Computed values

Compound & Space group & Case & Method & Remark & Result \\
\hline
SrLaPt2Sb2 & P-3m1 & - & HSE12s & - & electronic density of states near the Fermi level (within about 0.2 eV) 0.254 states/eV per atom \\
ZrMoP & P-62m & - & PBEsol+SOC & - & electronic density of states near the Fermi level (within about 0.2 eV) 0.422 states/eV per atom \\
NbHf2C2N & I4mm & - & PBEsol & - & electronic density of states near the Fermi level (within about 0.2 eV) 0.287 states/eV per atom; Voigt–Reuss–Hill shear modulus 198.3 GPa; Young's modulus (Voigt–Reuss–Hill average) 481.5 GPa; C11 546.2 GPa; C12 207.9 GPa; C13 107.1 GPa \\
Mn2V & I4/mmm & - & PBEsol & - & electronic density of states near the Fermi level (within about 0.2 eV) 1.144 states/eV per atom; avg. Fermi velocity vF 3.157 10⁵ m/s; Voigt–Reuss–Hill shear modulus 123.5 GPa; Young's modulus (Voigt–Reuss–Hill average) 322.3 GPa; C11 491.2 GPa; C12 171.2 GPa \\
NbSi4C5 & I-4m2 & - & LDA & - & electronic density of states near the Fermi level (within about 0.2 eV) 0.302 states/eV per atom \\
GaRh2BaAs & I4mm & biaxial ε∥ = +0.5%, (100) plane & HSE06 & - & electronic density of states near the Fermi level (within about 0.2 eV) 0.202 states/eV per atom; strain energy 0.423 meV per atom; mean in-plane stress (negative in compression) 0.634 GPa \\
ZrHfCN & Pmm2 & - & r²SCAN & - & electronic density of states near the Fermi level (within about 0.2 eV) 0.397 states/eV per atom \\
ordered Hf0.5Ti0.5N & I41/amd & - & SOGGA & - & electronic density of states near the Fermi level (within about 0.2 eV) 0.366 states/eV per atom \\
Ba2Sr2Ag & P4/mmm & - & PBEsol & - & electronic density of states near the Fermi level (within about 0.2 eV) 1.004 states/eV per atom; Voigt–Reuss–Hill shear modulus 8.09 GPa; Young's modulus (Voigt–Reuss–Hill average) 20.73 GPa; C11 28.53 GPa; C12 10.80 GPa; C13 8.18 GPa \\
RhPdSc2 & P4/mmm & - & HSE06 & - & electronic density of states near the Fermi level (within about 0.2 eV) 0.346 states/eV per atom; avg. Fermi velocity vF 7.471 10⁵ m/s; Voigt–Reuss–Hill shear modulus 49.65 GPa; Young's modulus (Voigt–Reuss–Hill average) 132.4 GPa; C11 207.0 GPa; C12 84.81 GPa \\
Ga3AsSb2 & P3m1 & pressurized to 4 GPa & optB86b-vdW & - & electronic density of states near the Fermi level (within about 0.2 eV) 0.031 states/eV per atom \\
MoTi5 & Cmmm & cell parameters taken from V5Mo & PBEsol & - & electronic density of states near the Fermi level (within about 0.2 eV) 1.391 states/eV per atom \\
In4CuNi & P4/mmm & cell parameters taken from NiAgIn4 & HSE06 & - & electronic density of states near the Fermi level (within about 0.2 eV) 0.330 states/eV per atom \\
PdBaGe3 & I4mm & uniaxial strain ε = -1% along [110] & PBEsol & - & electronic density of states near the Fermi level (within about 0.2 eV) 0.377 states/eV per atom; strain energy 0.660 meV per atom; uniaxial stress (tension positive) -0.960 GPa \\
ordered Sn1.5Ge0.5C & Imm2 & - & HSE06 & - & electronic density of states near the Fermi level (within about 0.2 eV) 0.020 states/eV per atom \\
PtScC2 & P4/nmm & - & PBEsol & - & electronic density of states near the Fermi level (within about 0.2 eV) 0.285 states/eV per atom \\
RhVSb & F-43m & - & r²SCAN & - & electronic density of states near the Fermi level (within about 0.2 eV) 0.689 states/eV per atom; avg. Fermi velocity vF 1.849 10⁵ m/s; degree of spin polarisation around EF 99.30 %; largest on-site spin moment 1.263 μ_B \\
Cu4AgIn & Cmmm & - & HISS+SOC & - & electronic density of states near the Fermi level (within about 0.2 eV) 0.226 states/eV per atom \\
PtMg3Si3Ge2 & P-62m & cell parameters taken from Mg3PtGa3Ge2 & r2SCAN+rVV10 & - & electronic density of states near the Fermi level (within about 0.2 eV) 0.290 states/eV per atom \\
CoAl7 & P2/m & on the lattice of AgAl7 & HSEsol+SOC & - & electronic density of states near the Fermi level (within about 0.2 eV) 0.378 states/eV per atom \\
In2B3P2Sb3 & Imm2 & - & HSE06 & doubtful & electronic density of states near the Fermi level (within about 0.2 eV) 0.136 states/eV per atom \\
Ti3S & Cmcm & - & HSE06 & - & electronic density of states near the Fermi level (within about 0.2 eV) 0.388 states/eV per atom \\
GaIrMn & I4mm & cell parameters taken from MnCoGa & PBEsol & - & electronic density of states near the Fermi level (within about 0.2 eV) 1.044 states/eV per atom; avg. Fermi velocity vF 2.181 10⁵ m/s; degree of spin polarisation around EF 36.84 %; largest on-site spin moment 2.348 μ_B \\
Si4GeC3 & P-43m & (001) plane strained biaxially by +1.6%, remaining dimensions unchanged & r²SCAN & - & electronic density of states near the Fermi level (within about 0.2 eV) 0.100 states/eV per atom; strain energy 7.700 meV per atom; mean in-plane stress (negative in compression) 5.908 GPa \\